| Formula | Space group | System | Method | Result |
|---|---|---|---|---|
| Cr₅Ir | Cmmm | - | DFT (r2SCAN) | reflectance at 450 nm 51 %; reflectance at 550 nm 52 %; reflectance at 633 nm 55 %; reflectance at 650 nm 57 % |
| ScZrAs2 | I41/amd | - | DFT (r2SCAN) | ε2^inter(0.5 eV) 27; ε2^inter(0.75 eV) 16; ε2^inter(1 eV) 9.3; ε2^inter(1.25 eV) 7.9; ε2^inter(1.5 eV) 7.5; ε2^inter(2 eV) 8.9 |
| Y₄ScIn | P2₁/m | - | DFT (r2SCAN) | net spin moment 0.25 μB per atom |
| Ag₂Sb₃Te₃Se₂ | I4/mmm | 121Sb Mössbauer parameters | r2SCAN+rVV10 | average isomer shift relative to InSb -5.00 mm/s |